Within DFT (PBEsol), BaHfAl (Cmcm, No. 63) is found to have a ρ_calc of 5.80 g cm⁻³ and a density of states at the Fermi level of 0.70 per eV per atom.
Mg2TiCN4 (Cm, No. 8) was studied in r²SCAN+rVV10, where its ρ_calc equals 3.34 g cm⁻³, its decomposition energy (negative if stable) equals 326 meV per atom and its cohesive energy equals 5.32 eV per atom.
Within r²SCAN+U, lanthanum nickel manganite (La2NiMnO6) (C2, No. 5) is found to have a ρ_calc of 6.75 g cm⁻³ and a decomposition energy (negative if stable) of 59 meV per atom.
Within DFT (r2SCAN), Ca4SnO5 (P2/m, No. 10) is found to have a ρ_calc of 4.07 g cm⁻³, a decomposition energy (negative if stable) of 81 meV per atom, a cohesive energy of 5.39 eV per atom and a density of states at the Fermi level of 0.02 per eV per atom.
ScSi2O6 (P-1, No. 2) was studied in DFT (r2SCAN), where its ρ_calc equals 3.00 g cm⁻³, its decomposition energy (negative if stable) equals 36 meV per atom and its cohesive energy equals 6.45 eV per atom.
Y2Pt3Si (P6_3/mmc, No. 194) was studied in DFT (r2SCAN), where its ρ_calc equals 10.69 g cm⁻³, its decomposition energy (negative if stable) equals 206 meV per atom, its cohesive energy equals 6.09 eV per atom and its density of states at the Fermi level equals 0.50 per eV per atom.
CsVF3 (R3m, No. 160) was studied in r²SCAN+U, where its ρ_calc equals 4.90 g cm⁻³ and its decomposition energy (negative if stable) equals -18 meV per atom.
Within DFT (r2SCAN), TiSi3 (Cmcm, No. 63) is found to have a ρ_calc of 3.42 g cm⁻³, a decomposition energy (negative if stable) of 222 meV per atom, a cohesive energy of 4.86 eV per atom and a density of states at the Fermi level of 0.34 per eV per atom.
Within r²SCAN+U+rVV10, CrVF7 (P-1) is found to have a ρ_calc of 3.74 g cm⁻³ and a decomposition energy (negative if stable) of 50 meV per atom.
Ti6CN (P-31c, No. 163) was studied in DFT (r2SCAN), where its ρ_calc equals 4.61 g cm⁻³, its decomposition energy (negative if stable) equals 58 meV per atom, its cohesive energy equals 5.84 eV per atom and its density of states at the Fermi level equals 0.75 per eV per atom.
Within DFT (r2SCAN), V2CuSn (C2/m) is found to have a ρ_calc of 7.78 g cm⁻³ and a cohesive energy of 4.16 eV per atom.
Within r²SCAN+U, Ge2O (Immm) is found to have a ρ_calc of 4.32 g cm⁻³ and a density of states at the Fermi level of 0.044 per eV per atom.